First-principles data

[HSE06 on r2SCAN geometries] SiC (P63mc), substitutional W on the Si site at the C core of the basal 30° Shockley partial dislocation, 4H polytype, Burgers vector 1/3⟨1-100⟩, line along ⟨11-20⟩, glide plane (0001), core structure: glide set, with its core atoms paired along the line, one defect per 12.3 Å of line (remark: the same calculation in r2SCAN missed its lab check in Si): binding energy to the dislocation (positive if they attract, Fermi level 0.46 eV above the valence band) = 0.67 eV, binding energy to the dislocation (positive if they attract, Fermi level 2.39 eV above the valence band) = 1.83 eV
[r2SCAN meta-GGA] GaAs (F-43m), Be on Ga's site at the As core of the perfect 60° dislocation, Burgers vector 1/2⟨110⟩, line along ⟨110⟩, glide plane (111), core structure: glide set, with a 5/7 ring and a single period, one defect per 16.0 Å of line (remark: this method missed its lab check in Si; includes the potential of a charged line, which depends on the cell): binding energy to the dislocation (positive if they attract, charge -1) = 0.06 eV
[dielectric-dependent r2SCAN hybrid on r2SCAN geometries] Ge (Fd-3m), substitutional S on the Ge site at a perfect screw dislocation, Burgers vector 1/2⟨110⟩, line along ⟨110⟩, core structure: glide set, reconstructed with a double period, one defect per 16.1 Å of line (remark: the same calculation in r2SCAN missed its lab check in Si; the clean core has a lower form, which was corrected for; an electronic state is unsure): binding energy to the dislocation (positive if they attract, Fermi level 48% of the way up the gap, charge 0 at the core and +1 in the bulk) = 1.57 eV